DFT results

Formula, System, Method, Remark, C_Q(⁷¹Ga) [MHz]
amorphous InGaZnO4, "Ga atom (bonded to 4 O; 2.92 Å from the defect) at an O vacancy holding one H (charge +1; as H on metal; the missing O was bonded to 2 Ga and 1 Zn; nearest metals Ga at 1.9 Å, Zn at 2.4 Å, Ga at 2.9 Å, Ga at 3.0 Å and In at 3.5 Å)", HSE06 on r2SCAN geometries, such values missed their lab check; a learned potential made the glass, 13.7